First-principles data

DFT (r2SCAN) run on PbTi2GeO6 (R3, no. 146) finished: magnetic moment = 0.0 μB/atom
r2SCAN+U run on ZnCrRhO4 (P4_122, no. 91) finished: magnetic moment = 0.0 μB/atom
hybrid DFT (HSE06) run on MnGe2O6 (P4_2/mnm, no. 136) (remark: the magnetic order is undecided) finished: magnetic moment = 0.0 μB/atom
DFT (r2SCAN) run on BaCaFe2N2 (P-4m2) finished: magnetic moment = 0.0 μB/atom
DFT (r2SCAN) run on TiSiS (P4/nmm, no. 129) finished: magnetic moment = 0.0 μB/atom
hybrid DFT (HSE06) run on As2O5 (Pnma, no. 62) finished: magnetic moment = 0.0 μB/atom
r2SCAN+U run on Ni2O3 (P2/m) finished: magnetic moment = 0.0 μB/atom
rev-vdW-DF2 run on SnICl (Pmn2_1, no. 31) finished: magnetic moment = 0.0 μB/atom
DFT (r2SCAN) run on Zr4Mo3Re3Tc2 (P4/mmm) finished: magnetic moment = 0.0 μB/atom
r2SCAN+rVV10 run on CoIr2SeS3 (R-3m) finished: magnetic moment = 0.0 μB/atom
DFT (r2SCAN) run on Sc2In8O11 (I4/m) finished: magnetic moment = 0.0 μB/atom
DFT (r2SCAN) run on Ca2Hf3O8 (R-3m) finished: magnetic moment = 0.0 μB/atom
DFT (r2SCAN) run on Y2CrO6 (P42/nnm) finished: magnetic moment = 0.0 μB/atom
DFT (r2SCAN) run on LiVO2 (I41/amd) (remark: the magnetic order is undecided) finished: magnetic moment = 0.0 μB/atom
r2SCAN+rVV10 run on SbNOF6 (P-1, no. 2) finished: magnetic moment = 0.0 μB/atom
DFT (r2SCAN) run on In4B9Se9 (P-1) finished: magnetic moment = 0.0 μB/atom
DFT (r2SCAN) run on Ca2Cd9Zn8 (R-3m, no. 166) finished: magnetic moment = 0.0 μB/atom
DFT (r2SCAN) run on Li2Mg3SnS6 (C2/m) finished: magnetic moment = 0.0 μB/atom
DFT (r2SCAN) run on NaC4 (Immm, no. 71) finished: magnetic moment = 0.0 μB/atom
DFT (r2SCAN) run on Ba3SiO (R-3, no. 148) (remark: the magnetic order is undecided) finished: magnetic moment = 0.0 μB/atom
DFT (r2SCAN) run on InGaSe3S2 (Cc, no. 9) finished: magnetic moment = 0.0 μB/atom
DFT (r2SCAN) run on AgPbZrNbO6 (R3) finished: magnetic moment = 0.0 μB/atom
DFT (r2SCAN) run on Dy2MgSn2 (P4/mbm, no. 127) (remark: 4f moments left out) finished: magnetic moment = 0.0 μB/atom
r2SCAN+U run on ZnNi3F8 (R-3) (remark: the magnetic order is undecided) finished: magnetic moment = 0.2 μB/atom
r2SCAN+rVV10 run on SrPa2B2O8 (R-3m) (remark: the magnetic order is undecided) finished: magnetic moment = 0.2 μB/atom
DFT (r2SCAN) run on LiLa2Mg16 (R3m, no. 160) finished: magnetic moment = 0.0 μB/atom
DFT (r2SCAN) run on W3Mn (Fm-3m, no. 225) finished: magnetic moment = 0.5 μB/atom
DFT (r2SCAN) run on TiVCrAl (F-43m, no. 216) finished: magnetic moment = 0.0 μB/atom
DFT (r2SCAN) run on NaMgScWN4 (Pc) finished: magnetic moment = 0.0 μB/atom
hybrid DFT (HSE06) run on Cs2CdSnTe4 (C2/c, no. 15) finished: magnetic moment = 0.0 μB/atom
DFT (r2SCAN) run on Sc2CF2 (C2/m, no. 12) finished: magnetic moment = 0.0 μB/atom
DFT (r2SCAN) run on AgScS2 (Fd-3m) finished: magnetic moment = 0.0 μB/atom